gas-phase dissociative ionization e⁻ + W(CO)5(thf) → W(CO)5 + THF⁺ + 2 e⁻, thf: tetrahydrofuran by r2SCAN-D4//ωB97X-D3(BJ) (remark: not checked against measurements) => Eth (thermochemical, 0 K) 10.23 eV
gas-phase loss of neutral oxolane from AlF3(thf) on electron-impact ionization, giving AlF3⁺ and 2 outgoing electrons, thf: tetrahydrofuran by CCSD(T)//ωB97X-D3(BJ) (remark: not checked against measurements) => Eth (thermochemical, 0 K) 16.25 eV